Simulation summary

We ran DFT-r2SCAN on PdCuAu₂ [P4/mmm] and found that its absorptive part of the interband relative permittivity at 3 eV is 11 and its absorptive part of the interband relative permittivity at 5 eV is 4.9.
We ran DFT-r2SCAN on LaIrAl₄Si₂ [P4/mmm] and found that its absorptive part of the interband relative permittivity at 3 eV is 16 and its absorptive part of the interband relative permittivity at 5 eV is 11.
When CaLa [P3̄m1] is calculated with DFT-r2SCAN, the absorptive part of the interband relative permittivity at 3 eV is 6.5 and the absorptive part of the interband relative permittivity at 5 eV is 2.6.
When Y₃Mg₃RhCuAu [P6̄] is calculated with DFT-r2SCAN, the absorptive part of the interband relative permittivity at 0.5 eV is 81, the absorptive part of the interband relative permittivity at 0.75 eV is 62, the absorptive part of the interband relative permittivity at 1 eV is 38, the absorptive part of the interband relative permittivity at 1.25 eV is 21, the absorptive part of the interband relative permittivity at 1.5 eV is 24 and the absorptive part of the interband relative permittivity at 2 eV is 18.
When LaBi₂ [Cmmm] is calculated with r²SCAN+rVV10, the absorptive part of the interband relative permittivity at 0.5 eV is 53, the absorptive part of the interband relative permittivity at 0.75 eV is 35, the absorptive part of the interband relative permittivity at 1 eV is 30, the absorptive part of the interband relative permittivity at 1.25 eV is 21, the absorptive part of the interband relative permittivity at 1.5 eV is 21 and the absorptive part of the interband relative permittivity at 2 eV is 22.
We ran DFT-r2SCAN on ScNiIr [Imma] and found that its absorptive part of the interband relative permittivity at 3 eV is 13 and its absorptive part of the interband relative permittivity at 5 eV is 8.9.
We ran DFT-r2SCAN on Hf₃PdCu₂Al₃ [P6̄2m] and found that its absorptive part of the interband relative permittivity at 3 eV is 15 and its absorptive part of the interband relative permittivity at 5 eV is 9.6.
We ran DFT-r2SCAN on Y₂ScMg₃ [P4/mmm] and found that its absorptive part of the interband relative permittivity at 3 eV is 8.3 and its absorptive part of the interband relative permittivity at 5 eV is 5.7.
When Sc6CN2S3 [C2/m] is calculated with DFT-r2SCAN, the absorptive part of the interband relative permittivity at 3 eV is 5.5 and the absorptive part of the interband relative permittivity at 5 eV is 7.2.
We ran DFT-r2SCAN on Hf₂AlGe [P2₁/m] and found that its absorptive part of the interband relative permittivity at 3 eV is 15 and its absorptive part of the interband relative permittivity at 5 eV is 11.
We ran r²SCAN+rVV10 on BaPd4Bi12 [Im-3] and found that its absorptive part of the interband relative permittivity at 0.5 eV is 92, its absorptive part of the interband relative permittivity at 0.75 eV is 48, its absorptive part of the interband relative permittivity at 1 eV is 35, its absorptive part of the interband relative permittivity at 1.25 eV is 34, its absorptive part of the interband relative permittivity at 1.5 eV is 40 and its absorptive part of the interband relative permittivity at 2 eV is 22.
We ran DFT-r2SCAN on La₂Au [C2/m] and found that its absorptive part of the interband relative permittivity at 3 eV is 5.9 and its absorptive part of the interband relative permittivity at 5 eV is 5.4.
When Sc₂InSe [R3m] is calculated with DFT-r2SCAN, the absorptive part of the interband relative permittivity at 3 eV is 7.8 and the absorptive part of the interband relative permittivity at 5 eV is 5.7.
When HfAgAu₂ [Pmmn] is calculated with DFT-r2SCAN, the absorptive part of the interband relative permittivity at 3 eV is 8.9 and the absorptive part of the interband relative permittivity at 5 eV is 11.
We ran DFT-r2SCAN on La3RuPd2 [P4/mmm] and found that its absorptive part of the interband relative permittivity at 0.5 eV is 49, its absorptive part of the interband relative permittivity at 0.75 eV is 37, its absorptive part of the interband relative permittivity at 1 eV is 27, its absorptive part of the interband relative permittivity at 1.25 eV is 25, its absorptive part of the interband relative permittivity at 1.5 eV is 24 and its absorptive part of the interband relative permittivity at 2 eV is 22.
When Mg₂Ir₃PdSi₄ [P4̄m2] is calculated with DFT-r2SCAN, the absorptive part of the interband relative permittivity at 0.5 eV is 52, the absorptive part of the interband relative permittivity at 0.75 eV is 53, the absorptive part of the interband relative permittivity at 1 eV is 42, the absorptive part of the interband relative permittivity at 1.25 eV is 36, the absorptive part of the interband relative permittivity at 1.5 eV is 31 and the absorptive part of the interband relative permittivity at 2 eV is 21.
When Ca₃Zn₄Si₄ [Immm] is calculated with DFT-r2SCAN, the absorptive part of the interband relative permittivity at 3 eV is 19 and the absorptive part of the interband relative permittivity at 5 eV is 7.7.
We ran DFT-r2SCAN on V₄ZnInC₂ [P6̄m2] and found that its absorptive part of the interband relative permittivity at 3 eV is 16 and its absorptive part of the interband relative permittivity at 5 eV is 13.
When Ta₂V₃Sn [P6₃/mmc] is calculated with DFT-r2SCAN, the absorptive part of the interband relative permittivity at 0.5 eV is 88, the absorptive part of the interband relative permittivity at 0.75 eV is 47, the absorptive part of the interband relative permittivity at 1 eV is 36, the absorptive part of the interband relative permittivity at 1.25 eV is 35, the absorptive part of the interband relative permittivity at 1.5 eV is 34 and the absorptive part of the interband relative permittivity at 2 eV is 24.
We ran DFT-r2SCAN on ordered V₂Sn₀.₅Ge₀.₅C [P6̄m2] and found that its absorptive part of the interband relative permittivity at 3 eV is 14 and its absorptive part of the interband relative permittivity at 5 eV is 15.
We ran DFT-r2SCAN on Mg₂In [P6̄2m] and found that its absorptive part of the interband relative permittivity at 3 eV is 7.9 and its absorptive part of the interband relative permittivity at 5 eV is 1.3.
When Y₂Ir₃PdSi₄ [P4̄m2] is calculated with DFT-r2SCAN, the absorptive part of the interband relative permittivity at 0.5 eV is 50, the absorptive part of the interband relative permittivity at 0.75 eV is 53, the absorptive part of the interband relative permittivity at 1 eV is 46, the absorptive part of the interband relative permittivity at 1.25 eV is 34, the absorptive part of the interband relative permittivity at 1.5 eV is 23 and the absorptive part of the interband relative permittivity at 2 eV is 13.
We ran DFT-r2SCAN on Sc₃AgZn₂ [P4/mmm] and found that its absorptive part of the interband relative permittivity at 0.5 eV is 45, its absorptive part of the interband relative permittivity at 0.75 eV is 28, its absorptive part of the interband relative permittivity at 1 eV is 17, its absorptive part of the interband relative permittivity at 1.25 eV is 15, its absorptive part of the interband relative permittivity at 1.5 eV is 16 and its absorptive part of the interband relative permittivity at 2 eV is 14.
We ran DFT-r2SCAN on Ag₄Au₈In [Pmm2] and found that its absorptive part of the interband relative permittivity at 0.5 eV is 103, its absorptive part of the interband relative permittivity at 0.75 eV is 54, its absorptive part of the interband relative permittivity at 1 eV is 36, its absorptive part of the interband relative permittivity at 1.25 eV is 19, its absorptive part of the interband relative permittivity at 1.5 eV is 12 and its absorptive part of the interband relative permittivity at 2 eV is 4.7.
When Ba₂Sn₇ [R3̄m] is calculated with DFT-r2SCAN, the absorptive part of the interband relative permittivity at 0.5 eV is 156, the absorptive part of the interband relative permittivity at 0.75 eV is 91, the absorptive part of the interband relative permittivity at 1 eV is 62, the absorptive part of the interband relative permittivity at 1.25 eV is 39, the absorptive part of the interband relative permittivity at 1.5 eV is 29 and the absorptive part of the interband relative permittivity at 2 eV is 18.
When Zr₃TlIn₂ [P4/mmm] is calculated with DFT-r2SCAN, the absorptive part of the interband relative permittivity at 0.5 eV is 23, the absorptive part of the interband relative permittivity at 0.75 eV is 17, the absorptive part of the interband relative permittivity at 1 eV is 16, the absorptive part of the interband relative permittivity at 1.25 eV is 20, the absorptive part of the interband relative permittivity at 1.5 eV is 20 and the absorptive part of the interband relative permittivity at 2 eV is 17.
When CaPt₅As [P4/mmm] is calculated with DFT-r2SCAN, the absorptive part of the interband relative permittivity at 3 eV is 15 and the absorptive part of the interband relative permittivity at 5 eV is 7.3.
When Lu4AsS3 [I4/mmm] is calculated with DFT-r2SCAN, the absorptive part of the interband relative permittivity at 0.5 eV is 17, the absorptive part of the interband relative permittivity at 0.75 eV is 4.2, the absorptive part of the interband relative permittivity at 1 eV is 1.9, the absorptive part of the interband relative permittivity at 1.25 eV is 1.2, the absorptive part of the interband relative permittivity at 1.5 eV is 1.2 and the absorptive part of the interband relative permittivity at 2 eV is 1.2.
When TiV₃Fe₄ [P4/mmm] is calculated with DFT-r2SCAN, the absorptive part of the interband relative permittivity at 0.5 eV is 58, the absorptive part of the interband relative permittivity at 0.75 eV is 32, the absorptive part of the interband relative permittivity at 1 eV is 26, the absorptive part of the interband relative permittivity at 1.25 eV is 26, the absorptive part of the interband relative permittivity at 1.5 eV is 23 and the absorptive part of the interband relative permittivity at 2 eV is 18.
When Y₄ZrRh₅ [P4/mmm] is calculated with DFT-r2SCAN, the absorptive part of the interband relative permittivity at 0.5 eV is 82, the absorptive part of the interband relative permittivity at 0.75 eV is 39, the absorptive part of the interband relative permittivity at 1 eV is 31, the absorptive part of the interband relative permittivity at 1.25 eV is 20, the absorptive part of the interband relative permittivity at 1.5 eV is 15 and the absorptive part of the interband relative permittivity at 2 eV is 9.7.
When Ti2Rh3Zn2 [C2/m] is calculated with DFT-r2SCAN, the absorptive part of the interband relative permittivity at 3 eV is 27 and the absorptive part of the interband relative permittivity at 5 eV is 9.9.
When CaLa₂YSb₄ [P2/m] is calculated with r²SCAN+rVV10, the absorptive part of the interband relative permittivity at 3 eV is 9.1 and the absorptive part of the interband relative permittivity at 5 eV is 8.5.